{"compound": "CH2C(C)CH* dissociation into CH2CC* and CH* on O-precovered Ru(0001) (3.9 O/nm²)", "system": "slab area 1.02 × 10⁻¹⁴ cm² per cell", "method": "r2SCAN+rVV10//rev-vdW-DF2", "remark": "not checked against measurements", "ΔE_rxn (species adsorbed separately) [eV]": -0.30}
{"compound": "the reaction Si2H6* → 2 SiH3* on Mo(110) precovered with 10.7 O per nm²", "system": "1.12 nm² cell", "method": "rev-vdW-DF2", "remark": "not checked against measurements; the layer rearranges into a higher form than its reference, and a lower one may exist; an adsorbate has partly split; an adsorbed state may be short-lived; it may split as it lands; the layer has a lower arrangement that the search missed", "ΔE_rxn (species adsorbed separately) [eV]": -1.53}